formula; system; method; remark; result
amorphous InGaZnO4 of low density (5.53 g/cm³); "O atom (bonded to 1 In, 1 Ga and 1 Zn; 2.79 Å from the defect) at an O vacancy holding one H (charge -1; as H on metal; the missing O was bonded to 1 In and 2 Ga; nearest metals Ga at 1.6 Å, In at 2.3 Å, Ga at 2.6 Å, Zn at 3.5 Å and Ga at 3.5 Å)"; HSE06 on r2SCAN geometries; "such values missed their lab check; a learned potential made the glass; metals trap two of the electrons, and in HSE06 such forms are almost never as stable as charge +1; includes a lasting rearrangement of the glass"; quadrupole coupling C_Q of ¹⁷O 4.85 MHz
gaseous W(CO)4⁺; doublet, cation of: tetracarbonyltungsten; ωB97M-V//ωB97X-D3(BJ); -; electronic energy of the quartet relative to the doublet 0.25 eV
SbCl + Br channel of gas-phase SbClBr dissociation; -; CCSD(T)//ωB97X-D3(BJ); not checked against measurements; bond dissociation energy at 0 K 2.60 eV
Sn in place of one Si atom 2.5 Å below the Si-terminated tetragonal WSi2(112) surface; -; BEEF-vdW on rescaled rev-vdW-DF2 geometries; the same calculation in rev-vdW-DF2 missed its lab check on pure metals; "substitution energy (Sn taken from solid α-Sn, Si returned to solid Si) 2.51 eV; segregation energy (from the like site 4.4 Å deep, negative if this site is favored) 0.29 eV"